Simulation summary

[MS-PBEl] Ga₂AlNP₂ (space group #119), -3% axial strain in the [001] direction: calculated direct gap Eg,dir = 1.223 eV
[HISS] CaFe₂Al₃ (space group #123) (remark: without LO-TO splitting): highest phonon wavenumber at q = 0 (without LO–TO splitting) = 327 cm⁻¹